DFT results

| Compound | Symmetry | Case | Theory | Remark | Result |
|---|---|---|---|---|---|
| cubic Cr₂Rh | #227 | point defect Au_Rh, 1 in 8 | HSE12 | doubtful: the cell isn't fully relaxed | density of states within about 0.4 eV of the Fermi level 0.388 states/eV per atom |
| tetragonal Sr₂SnSb₂(100) | #127 | 8.2 Å film | HSEsol+SOC | - | work function 2.69 eV |
| In3Al4P2As5 | Cm | neutral P-on-As antisite (site 4 of 5), 42-atom cell, from the pure elements | DFT (LDA) | doubtful: it includes the strain energy of another functional's geometry | formation energy -0.09 eV |
| tetragonal SnCd₂HgSe₄ | #82 | - | hybrid DFT (HSE06) | - | energy of mixing from SnHg3Se4 and SnCd3Se4 in the I-42m structure 2.044 meV/atom |
| tetragonal FrLiZnPo₂(100) | #119 | 4.6 Å film | SG4 | doubtful: it includes the strain energy of another functional's geometry | surface energy 0.22 J/m2 |
| orthorhombic BaAu₂P₄ | #70 | point defect Sb_P, 1 in 16 | DFT (r2SCAN) | - | lattice constant a 6.486 Å; lattice constant b 9.160 Å; lattice constant c 22.44 Å; mean distance from the doped site to its 3 nearest neighbours 2.569 Å; change in volume per atom 2.135 % |
| cubic Ca₃Ir₄Sn₄ | #217 | - | DFT (r2SCAN) | - | volume 23.3 Å³/atom |
| triclinic ordered In₀.₂₅Ga₀.₇₅P₀.₂₅As₀.₇₅ | #1 | point defect Pb_Ga (next to 3 As and 1 P), 1 in 12 | r²SCAN+rVV10 | doubtful | substitution energy 1.72 eV |
| tetragonal Ir₂Rh(001) | #141 | 17.2 Å film | DFT (r2SCAN) | - | mean distance to the nearest neighbour 2.664 Å; distance between the film's outermost nuclei 15.17 Å; shortest distance between two atoms 2.619 Å |
| monoclinic yttrium monocarbide | #12 | point defect Hᵢ⁰, 24-atom cell | r²SCAN+rVV10 | - | density of states within about 0.4 eV of the Fermi level 0.453 states/eV per atom |
| tetragonal Ti₂Ir₂In | #127 | point defect In_Ti⁰, 30-atom cell | optB88-vdW | - | density of states within about 0.4 eV of the Fermi level 0.626 states/eV per atom |
| monoclinic Hg₃ZrSe₂Br₆(001) | #14 | 20.3 Å film | HSEsol | - | computed band gap 2.26 eV |
| TaNbO5 | P4/nmm | - | DFT (r2SCAN) | - | computed band gap 3.13 eV |
| tetragonal CaScSb | #129 | point defect Va_Sc⁰, 24-atom cell | DFT (r2SCAN) | - | density of states within about 0.4 eV of the Fermi level 0.817 states/eV per atom |
| tetragonal cesium silver indium chloride | #139 | point defect Se_Cl, 1 in 18 | DFT-PBEsol | - | net spin moment of the cell 1 μB; largest spin moment on one atom 0.461 μB |
| triclinic TiHf₂NbO₈ | #1 | point defect Va_Hf⁰ (site 1 of 2), 36-atom cell | hybrid DFT (HSE06) | - | net spin moment of the cell 1 μB; largest spin moment on one atom 0.610 μB |
| trigonal Mg₂PbF₆ | #162 | - | DFT (r2SCAN) | - | lattice constant a 5.253 Å; lattice constant c 5.211 Å |
| tetragonal NiBi₂O₆(001) | #136 | 19.5 Å film | DFT (LDA) | doubtful | largest spin moment on one atom 0.485 μB |
| rhombohedral V₂Mo₃ | #166 | - | DFT (r2SCAN) | - | density of states within about 0.4 eV of the Fermi level 0.625 states/eV per atom |
| ZrTi2Pd4Sb4 | I-42m | - | M06-SX | doubtful: it includes the strain energy of another functional's geometry | energy of mixing from Zr3Pd4Sb4 and Ti3Pd4Sb4 in the I-42m structure 10.51 meV/atom |
| trigonal MgLaAu₂Zn₂ | #164 | - | DFT-PBEsol | - | volume 19.9 Å³/atom |
| Sn3Si13 | R3m | - | DFT-PBEsol | doubtful: it relaxed to a cell whose proportions differ from the given one's by over 8% | computed gap between filled and empty levels 0.000 eV |
| tetragonal ordered PbS₀.₂Se₀.₆Te₀.₂(100) | #107 | 6.5 Å film | DFT-PBEsol | - | ionization potential 4.47 eV |
| monoclinic MgZn₆S₃Te₄ | #8 | point defect As_Te (site 3 of 4), 1 in 12 | DFT (r2SCAN) | doubtful | net spin moment of the cell 0.250 μB; largest spin moment on one atom 0.052 μB |
| tetragonal Y₃ScAg₂(110) | #123 | 10.0 Å film | hybrid DFT (HSE06) | - | computed band gap 0.00 eV |
| tetragonal Pd₄NiAlP | #123 | - | DFT (r2SCAN) | - | lattice constant a 3.882 Å; lattice constant c 6.519 Å |
| hexagonal UCuSb | #194 | point defect Y_U, 1 in 12 | DFT (LDA) | doubtful: it includes the strain energy of another functional's geometry | substitution energy -1.27 eV |
| TaVMo8Si6 | C2 | neutral Si vacancy (next to 8 Mo and 2 Si), 32-atom cell | MS-B86bl | - | density of states within about 0.4 eV of the Fermi level 0.647 states/eV per atom |
| tetragonal ordered LaPd₂Ga₁.₅Al₀.₅ | #115 | point defect Va_Pd⁰ (site 3 of 3), 30-atom cell | MS0 | - | density of states within about 0.4 eV of the Fermi level 0.665 states/eV per atom |
| trigonal silver fulminate (AgNCO) | - | point defect Sb_C, 1 in 6 | hybrid DFT (HSE06) | doubtful: a hybrid seldom loses a moment, so this one has probably kept a false state from its start | computed widest gap near the Fermi level 1.065 eV; computed gap between filled and empty levels 0.000 eV; net spin moment of the cell 0.000 μB; largest spin moment on one atom 0.001 μB |
| Al3P2Sb | P3m1 | S substituting for P (site 1 of 2), 1 in 18 | DFT (LDA) | doubtful: it includes the strain energy of another functional's geometry | substitution energy -0.10 eV |
| antifluorite Mg2Ge | Fm-3m | Zr substituting for Mg, 1 in 16 | hybrid DFT (HSE06) | doubtful: it includes the strain energy of another functional's geometry | substitution energy 0.72 eV |